Calculated properties

formula	symmetry	case	functional	CBM depth below vacuum [eV]
(001) orthorhombic H4PtSr surface	Immm	3.5-Å-thick slab	vdW-DF3-opt1	4.28